DFT results

Rb3PtH5 (P4/mbm) was studied in HSE06, where its calculated largest energy gap near the Fermi level equals 3.707 eV and its calculated gap between the highest occupied and lowest unoccupied levels equals 3.707 eV.
Within r2SCAN, Ca2ZnO3 (Cmc21) is found to have an average volume per atom of 15 A^3/atom.
A neutral native selenium interstitial (Se_i) in Sb2Se (P-3m1) (36-atom cell, Se-rich growth conditions) was studied in LDA+SOC (remark: doubtful: it includes the strain energy of another functional's geometry), where its defect formation energy equals 1.2 eV.
Cadmium replacing aluminum (Cd_Al) in WAl12 (Im-3) (sublattice concentration 1/24) was studied in TM, where its electronic density of states near the Fermi level (within about 0.4 eV) equals 0.385 states/eV per atom.
Within LAK, Pd3PtSn8 (Pm-3m) (remark: doubtful: it includes the strain energy of another functional's geometry) is found to have an E_form of -0.2 eV/atom.
The (101) surface of Nb2PdSi2 (P4/mbm) (12.7 Å film) was studied in PBEsol, where its calculated electronic band gap equals 0.0 eV.
a (100)-oriented Pd8Au2Te surface (C2/m) (film thickness 20.6 Å) was studied in r2SCAN, where its mean distance to the closest neighbouring atom equals 2.731 Å, its film thickness measured between the outermost atomic centers equals 19.86 Å and its shortest interatomic distance equals 2.643 Å.
Within r2SCAN+rVV10, a neutral missing phosphorus atom (V_P) (site 3 of 5) in In2Al6P5As3 (P3m1) (48 atoms per supercell) (remark: doubtful) is found to have a net spin magnetisation per cell of 0.903 Bohr magnetons.
Within optB86b-vdW, the (100) surface of Cd5SSe4 (I-4m2) (8.5 Å film) is found to have an EA of 4.5 eV.
Ag substituting for Ni in K3NiO2 (P41212) (1 in 4) was studied in r2SCAN (remark: doubtful: two programs disagree under PBEsol), where its net spin magnetisation per cell equals 3 Bohr magnetons.
Sr2ZnNP (P21/m) was studied in HSE06, where its calculated electronic band gap equals 1.7 eV.
Within PET-OMat-S (machine-learned potential), a neutral missing germanium atom (V_Ge) (4-fold site) in Fe2Ge3 (P-4c2) (40-atom cell, Ge-rich growth conditions) is found to have a defect formation energy of 2.1 eV.
Within HSE06, a (11-20)-oriented RuCoCu2Al6 surface (P3m1) (film thickness 6.1 Å) is found to have a work function Φ of 4.6 eV.
Sc4InGaN2 (P-6m2) was studied in r2SCAN, where its cell parameter a equals 3.248 Å and its c equals 14.40 Å.
A neutral missing silicon atom (V_Si) (site 1 of 6) in Sn3Ge7Si6 (R3m) (48-atom host supercell, chemical potentials taken from the elemental phases) was studied in vdW-DF2 (remark: doubtful: it includes the strain energy of another functional's geometry), where its defect formation energy equals 1.5 eV.
Within MACE-MPA-0 (machine-learned potential), Cu substituting for Ge (site 2 of 2) in Ge3N4 (P31c) (1 in 12) is found to have a substitution energy of 4.2 eV.
Within TM, strontium replacing calcium (Sr_Ca) (next to 4 Ca and 12 Pt) in Ca3LaPt8 (Cm) (sublattice concentration 1/9) is found to have an electronic density of states near the Fermi level (within about 0.4 eV) of 0.597 states/eV per atom.
Within PBEsol, aluminum replacing silicon (Al_Si) (next to 6 Mo, 3 Si and 1 Ti) in Ti2Mo4Si5 (C2/c) (sublattice concentration 1/20) (remark: doubtful: it relaxed to a cell whose proportions differ from the given one's by over 8%) is found to have an electronic density of states near the Fermi level (within about 0.4 eV) of 0.622 states/eV per atom.
N substituting for O (2-fold site) in TiO2 (I4/m) (1 in 24) was studied in r2SCAN, where its cell parameter a equals 8.713 Å, its c equals 3.769 Å, its ⟨d_NN⟩ (dopant site, 2-fold coordination) equals 1.873 Å and its atomic volume change ΔΩ/Ω_0 equals 0.530 %.
Within r2SCAN+SOC, the (11-20) surface of Nb3MoAl2C2 (P3m1) (7.7 Å film) is found to have an electronic density of states near the Fermi level (within about 0.2 eV) of 0.514 states/eV per atom.
The (100) surface of Ba2Mg6In (C2/m) (10.6 Å film) was studied in r2SCAN+D3(BJ), where its surface energy equals 0.6 J m⁻².
Within r2SCAN, iron replacing nickel (Fe_Ni) in HfNiSi2 (P4/nmm) (sublattice concentration 1/8) is found to have an electronic density of states near the Fermi level (within about 0.4 eV) of 0.536 states/eV per atom.
a (11-20)-oriented LaIrGe surface (P63/mmc) (film thickness 8.5 Å) was studied in r2SCAN+SOC, where its electronic density of states near the Fermi level (within about 0.2 eV) equals 0.574 states/eV per atom.
Iodine replacing selenium (I_Se) in copper selenophosphate (P-43m) (sublattice concentration 1/16) was studied in r2SCAN, where its electronic density of states near the Fermi level (within about 0.4 eV) equals 0.372 states/eV per atom.
Magnesium replacing zinc (Mg_Zn) in ZnN6 (C2) (sublattice concentration 1/6) was studied in PBEsol, where its substitution energy equals -2.1 eV.
Within PBEsol+SOC, Heusler DyPd2Sn is found to have a calculated electronic band gap of 0.0 eV.
The (11-20) surface of InAl3P3Sb (R3m) (8.1 Å film) was studied in r2SCAN, where its EA equals 4.1 eV.
Sr2PdAuIn4 (Amm2) was studied in HSE06, where its electronic density of states near the Fermi level (within about 0.4 eV) equals 0.342 states/eV per atom.
A film with its surfaces parallel to the (110) planes of Ni2AgSi (approximately 8 Å thick, indexed in the ordered unit cell, with Zn on the outermost Ag sites) was studied in SOGGA, where its electronic density of states near the Fermi level (within about 0.2 eV) equals 0.476 states/eV per atom.
Within LDA, MgZrPt2 (Cmcm) is found to have an electronic density of states near the Fermi level (within about 0.4 eV) of 0.542 states/eV per atom.
Within AM05, palladium replacing copper (Pd_Cu) in Ni2CuZn5 (I4/mmm) (sublattice concentration 1/4) (remark: doubtful: it includes the strain energy of another functional's geometry) is found to have a substitution energy of -0.7 eV.
Within r2SCAN+D3(BJ), a neutral missing palladium atom (V_Pd) in Ca3Pd4Al4 (I-42m) (33 atoms per supercell) is found to have an electronic density of states near the Fermi level (within about 0.4 eV) of 0.434 states/eV per atom.